formula & system & method & remark & adiabatic ionisation potential (AIP) [eV] \\
\hline
gaseous HF & name: hydrogen fluoride & r²SCAN-D4//ωB97X-D3(BJ) & not checked against measurements & 15.83 \\